DFT results

1. a-SiO2 (4.1 OH/nm²), band of the Si-O stretch of OH bonded to Si (mixed with the motion of the slab's own bonds; the lower in wavenumber of 2 such; 2 modes per cell) at the reacting site after the step O-H* + O-HfCl3* → (O)2HfCl2* + HCl (earlier: HfCl4 binds at O-H and loses Cl as HCl), slab model with a cell area of 1.5 nm²: r2SCAN+rVV10 (remark: such values missed their lab check in r2SCAN+rVV10; one small patch, and a learned potential made the glass; the product may have lower forms) harmonic wavenumber (intensity-weighted mean) 961 cm-1, harmonic wavenumber with D in place of H 939 cm-1
2. c-elemental silicon, boron-copper pair (B_Si–Cu_i), charge 0, C3v symmetry, local vibrational mode: the only one found about its light atoms: PBEsol at r2SCAN's lattice (remark: further local modes may be missing) harmonic wavenumber (64-site cell, one k-point) 673 cm-1